Calculated properties

Q: What does rev-vdW-DF2 give for IrAsTe in Pca2_1, orthorhombic?
A: The hole effective mass (harmonic mean over directions) is 0.329 mₑ.

As measured, Be2C (Fm-3m) has a Young's modulus of 310 GPa (fiber or wire).
Q: What does WC give for antifluorite Be2C?
A: The hole effective mass (harmonic mean over directions) is 0.296 mₑ, the Voigt–Reuss–Hill shear modulus is 229.5 GPa, the polycrystalline Young's modulus (Hill) is 500.6 GPa, the c11 is 570.4 GPa, the c12 is 20.45 GPa and the c44 is 203.3 GPa.

Task: estimate the DFT (r2SCAN) result for Ga4In3P2As5 in Cm, monoclinic.
Answer: hole effective mass (harmonic mean over directions) 0.120 mₑ, Voigt–Reuss–Hill shear modulus 39.95 GPa, polycrystalline Young's modulus (Hill) 100.3 GPa, Hill-averaged Poisson ratio 0.255, empirically estimated Vickers hardness 6.033 GPa and longitudinal wave velocity of the polycrystalline aggregate 4.848 km s⁻¹

Q: What does r²SCAN+rVV10 give for CoCl3 in C2/m, monoclinic (remark: doubtful)?
A: The hole effective mass (harmonic mean over directions) is 3.031 mₑ.

Task: estimate the DFT (r2SCAN) result for Fr4SbAs5 in Cm, monoclinic.
Answer: hole effective mass (harmonic mean over directions) 0.601 mₑ and mixing enthalpy with respect to Fmmm Fr2Sb3 and Fmmm Fr2As3 9.768 meV atom⁻¹

Task: estimate the DFT (r2SCAN) result for TiAgLiCs2Te4 in P2, monoclinic.
Answer: hole effective mass (harmonic mean over directions) 1.274 mₑ

Task: estimate the MGGAC result for WMo2S5Te in Cm.
Answer: hole effective mass (harmonic mean over directions) 0.844 mₑ

Q: What does SCAN give for IrPbNaH6 in F-43m, cubic (remark: doubtful)?
A: The hole effective mass (harmonic mean over directions) is 2.182 mₑ.